Ag2Al2Te3S [C2] | r2SCAN+rVV10 and r2SCAN | mean longitudinal polar phonon: 31 meV